DFT results

1. C13H14ClNO7S [P-1, No. 2]: r2SCAN+rVV10 calculated direct band gap 4.33 eV
2. Sc5Ru4Zn [P4/mmm, No. 123]: DFT-r2SCAN modulus of rigidity 53.0 GPa, modulus of elasticity in tension 140 GPa, negative ratio of transverse to axial strain 0.32, ρ_calc 6.87 g/cm³, bulk modulus 126 GPa, universal anisotropy index (5G_V/GR + KV/KR − 6) 0.24